When an In atom (bonded to 5 O; 3.29 Å from the defect) at an O vacancy (charge +2; the missing O was bonded to 4 In; nearest metals In at 2.2 Å, In at 2.4 Å, In at 2.7 Å, In at 2.7 Å and In at 3.3 Å) in amorphous indium gallium oxide with an atomic In:Ga ratio of 3:1 is calculated with r²SCAN (remark: not checked against measurements; a learned potential made the glass; includes a lasting rearrangement of the glass; without the cell's charged background, about 0.2 eV higher per unit of positive charge; with the core hole its sign may differ), the initial-state In 1s binding-energy shift (relative to its element's mean in the defect-free film) is -0.41 eV and the initial-state In 1s binding-energy shift (relative to the same atom without the defect) is -0.15 eV. When an In atom (bonded to 5 O; 3.92 Å from the defect) at an O vacancy (charge 0; the missing O was bonded to 4 In; nearest metals In at 2.0 Å, In at 2.0 Å, In at 2.5 Å, In at 2.6 Å and In at 3.3 Å) in amorphous In-Zn oxide (In:Zn = 2:1) is calculated with r²SCAN (remark: not checked against measurements; a learned potential made the glass; it may ionize in a larger cell; includes a lasting rearrangement of the glass; with the core hole its sign may differ), the initial-state In 1s binding-energy shift (relative to its element's mean in the defect-free film) is 0.03 eV and the initial-state In 1s binding-energy shift (relative to the same atom without the defect) is 0.20 eV. When an In atom (bonded to 6 O; to 7 O without the defect; 2.50 Å from the defect) at interstitial H (charge -1; as a hydroxyl; nearest metals In at 2.4 Å, In at 2.5 Å, In at 2.5 Å, In at 2.6 Å and Ga at 3.0 Å) in amorphous indium gallium oxide with an atomic In:Ga ratio of 2:1 is calculated with r²SCAN (remark: not checked against measurements; a learned potential made the glass; metals trap two of the electrons, and in HSE06 such forms are almost never as stable as charge +1; includes a lasting rearrangement of the glass; without the cell's charged background, about 0.2 eV higher per unit of positive charge; with the core hole its sign may differ), the initial-state In 1s binding-energy shift (relative to its element's mean in the defect-free film) is -0.03 eV and the initial-state In 1s binding-energy shift (relative to the same atom without the defect) is -0.07 eV. We ran r²SCAN on an In atom (bonded to 5 O; to 6 O without the defect; 3.32 Å from the defect) at an O vacancy (charge 0; the missing O was bonded to 1 In and 2 Ga; nearest metals In at 1.7 Å, Ga at 1.8 Å, Ga at 2.8 Å, Ga at 3.1 Å and In at 3.3 Å) in amorphous indium gallium oxide with an atomic In:Ga ratio of 1:2 (remark: not checked against measurements; a learned potential made the glass; includes a lasting rearrangement of the glass; with the core hole its sign may differ) and found that its initial-state In 1s binding-energy shift (relative to its element's mean in the defect-free film) is -0.19 eV and its initial-state In 1s binding-energy shift (relative to the same atom without the defect) is -0.36 eV. We ran r²SCAN on an In atom (bonded to 6 O; 3.15 Å from the defect) at interstitial H (charge -1; as H on metal; nearest metals In at 1.8 Å, Zn at 1.9 Å, In at 2.8 Å, Zn at 2.9 Å and In at 2.9 Å) in amorphous indium zinc oxide with an atomic In:Zn ratio of 5:1 (remark: not checked against measurements; a learned potential made the glass; usually not the lowest form at this charge; without the cell's charged background, about 0.2 eV higher per unit of positive charge; with the core hole its sign may differ) and found that its initial-state In 1s binding-energy shift (relative to its element's mean in the defect-free film) is -0.17 eV and its initial-state In 1s binding-energy shift (relative to the same atom without the defect) is -0.12 eV.